SevenNet-l3i5 (machine-learned potential) run on IrGaGe [F-43m, no. 216] finished: bulk elastic modulus = 145 GPa